DFT results

[rVV10] C18H10Cl2 (P-1): calculated E_g = 1.12 eV
[HSE06] Ti5Ni3 (Im-3m): calculated E_g = 0.00 eV
[B1WC] Hg3Mg5S7Se (P3m1): calculated E_g = 1.63 eV
[r2SCAN] Ta2NbC3 (Cmcm): calculated E_g = 0.00 eV